DFT results

r²SCAN+rVV10//rev-vdW-DF2 predicts that the reaction CHCC* → CH* + C2* on Mo(110) (remark: the same calculation in rev-vdW-DF2 missed its lab check) has an activation energy (Ea) relative to the adsorbed reactant state of 0.49 eV. optB88-vdW//rev-vdW-DF2 predicts that the decomposition of surface-bound RuF₂ to surface-bound RuF and fluorine adatom on Ru(0001) (remark: the same calculation in rev-vdW-DF2 missed its lab check) has an activation energy (Ea) relative to the adsorbed reactant state of 0.15 eV.